{"compound": "YLa₂Cl₃", "space_group": "C2/m, monoclinic", "method": "HSE12s", "remark": "doubtful: it includes the strain energy of another functional's geometry", "mixing energy relative to YCl and LaCl in the R-3m structure [meV per atom]": -28.47}